Within MACE-MPA-0 (machine-learned potential), MnPt8 (space group I4/mmm) is found to have an elastic constant C44 of 91.06 GPa, a Poisson's ratio (Hill average) of 0.370, a longitudinal speed of sound in a polycrystal of 4.159 km/s, a transverse speed of sound in a polycrystal of 1.889 km/s and an elastic Debye temperature of 254.7 K.